We ran r²SCAN on rhombohedral indium aluminum arsenide In7AlAs8 in R3m, no. 160 (remark: without LO-TO splitting) and found that its highest optical phonon frequency at Γ is 360 cm-1.

We ran GGA-PBEsol on orthorhombic MgY2Rh2 intermetallic in Immm, no. 71 (at p = 6 GPa) (remark: without LO-TO splitting) and found that its highest optical phonon frequency at Γ is 354 cm-1.

We ran GGA-PBEsol on monoclinic Nb6V intermetallic in C2/m, no. 12 (remark: without LO-TO splitting) and found that its highest optical phonon frequency at Γ is 213 cm-1.

When monoclinic Pb3Sn3SeS5 in Cm, no. 8 (+1.5% biaxial strain parallel to (100), zero out-of-plane strain) is calculated with GGA-PBEsol (remark: without LO-TO splitting), the highest optical phonon frequency at Γ is 222 cm-1.

We ran HSE06 on MgScAu2Si2 in P-6m2 (remark: without LO-TO splitting) and found that its highest optical phonon frequency at Γ is 338 cm-1.

When hexagonal LaPd2Al intermetallic in P63/mmc, no. 194 is calculated with SevenNet-l3i5 (machine-learned potential) (remark: without LO-TO splitting), the highest optical phonon frequency at Γ is 260 cm-1.

We ran r²SCAN on cubic VMn2Al intermetallic in Fm-3m, no. 225 (remark: doubtful; without LO-TO splitting) and found that its highest optical phonon frequency at Γ is 332 cm-1.

We ran r²SCAN on tetragonal SrLa2Hg3 intermetallic in P4/mmm, no. 123 (applied [100]–[001] shear of +4.5%) (remark: without LO-TO splitting) and found that its highest optical phonon frequency at Γ is 108 cm-1.

When rhombohedral ZnAlSbTe in R3m, no. 160 (+1% strain applied along the [1-100] axis) is calculated with r²SCAN (remark: without LO-TO splitting), the highest optical phonon frequency at Γ is 318 cm-1.

We ran r²SCAN on orthorhombic Cr2Ir intermetallic in Cmcm, no. 63 (remark: without LO-TO splitting) and found that its highest optical phonon frequency at Γ is 273 cm-1.

When Y2In2AlN5 in R-3m (+1.5% shear strain between [0001] and [11-20]) is calculated with r²SCAN (remark: without LO-TO splitting), the highest optical phonon frequency at Γ is 644 cm-1.

We ran r²SCAN on orthorhombic IrAsTe in Pmn21, no. 31 (biaxial ε∥ = +1%, (100) plane) (remark: without LO-TO splitting) and found that its highest optical phonon frequency at Γ is 261 cm-1.

When tetragonal ZrPt2Cu intermetallic in I4/mmm, no. 139 (same cell size and shape as TiPt2Cu) is calculated with GGA-PBEsol (remark: without LO-TO splitting), the highest optical phonon frequency at Γ is 252 cm-1.

When MnAu5 in P-62m (at 9 GPa) is calculated with HSE06 (remark: without LO-TO splitting), the highest optical phonon frequency at Γ is 189 cm-1.

When monoclinic barium platinum phosphide Ba4PtP in P2/m, no. 10 (biaxial ε∥ = -1%, (010) plane) is calculated with MACE-MPA-0 (machine-learned potential) (remark: without LO-TO splitting), the highest optical phonon frequency at Γ is 185 cm-1.

We ran GGA-PBEsol on tetragonal PdAu3 intermetallic in I4/mmm, no. 139 (remark: without LO-TO splitting) and found that its highest optical phonon frequency at Γ is 176 cm-1.

When cubic lead tin oxide Pb3SnO in Pm-3m, no. 221 (same cell size and shape as Ca3SnO) is calculated with HSE06 (remark: without LO-TO splitting), the highest optical phonon frequency at Γ is 156 cm-1.

We ran optPBE-vdW on monoclinic ZrSSe in P21/m, no. 11 (biaxial ε∥ = +0.75%, (100) plane) (remark: without LO-TO splitting) and found that its highest optical phonon frequency at Γ is 299 cm-1.

We ran vdW-DF2 on orthorhombic gold fluoride AuF2 in Cmce, no. 64 (+1% strain applied along the [001] axis) (remark: doubtful: the differences between the cells may be largely numerical noise or rounding; without LO-TO splitting) and found that its highest optical phonon frequency at Γ is 429 cm-1.

We ran LDA on YNiAuZn in R3m (remark: without LO-TO splitting) and found that its highest optical phonon frequency at Γ is 237 cm-1.

We ran r²SCAN on monoclinic BaSr5SSe3Te2 in Cm, no. 8 (-0.8% strain applied along the [100] axis) (remark: without LO-TO splitting) and found that its highest optical phonon frequency at Γ is 192 cm-1.

We ran PET-MAD-S 1.6 (machine-learned potential) on orthorhombic niobium vanadium molybdenum boride NbV2MoB4 in Amm2, no. 38 (remark: without LO-TO splitting) and found that its highest optical phonon frequency at Γ is 708 cm-1.

When rhombohedral magnesium telluride MgTe in R3m, no. 160 (biaxial ε∥ = +1%, (0001) plane) is calculated with r²SCAN (remark: without LO-TO splitting), the highest optical phonon frequency at Γ is 269 cm-1.

We ran r²SCAN on orthorhombic SrMg2Au intermetallic in Cmcm, no. 63 (remark: without LO-TO splitting) and found that its highest optical phonon frequency at Γ is 241 cm-1.